- Si: the Si(001) surface with 4 Cl and 2 Si added, structure 59091b: DFT-r2SCAN energy from the start -1.97 eV
- monoclinic-phase HfO2 after incorporation of 1 magnesium and 1 oxygen atoms (defect charge +2, structure no. 762896): PBEsol energy from the start 0.23 eV